r2SCAN predicts that the (1 0 1) surface plane of C₃S₆Ta₆Y [C2/m, monoclinic] (terminated by 3 S, with YTa₆C₃ beneath) has a surface energy per unit area of 1.01 J/m².

r2SCAN gives the (0001) surface plane of CPdV₂ [R3̄m, rhombohedral] (Pd-terminated, with V beneath) a work function φ of 4.23 eV.

HSE06 gives the C–Hf complex (C_Si–Hf_Si) in quartz (silica) [P3₂21, trigonal] (remark: C_Si–Hf_Si can rearrange into a lower defect) a binding energy of the complex (positive if bound) for C_Si⁺¹ + Hf_Si⁰ -> (C_Si-Hf_Si)⁺¹ of 0.95 eV and a binding energy of the complex (positive if bound) for C_Si⁰ + Hf_Si⁰ -> (C_Si-Hf_Si)⁰ of 0.71 eV.

r2SCAN gives the (0 0 1) surface plane of Au₂Ir₃La₆ [C2/m, monoclinic] (terminated by a half layer of Au, with 3 La beneath) an isotropic surface stress f (tensile positive) of 0.0 N/m.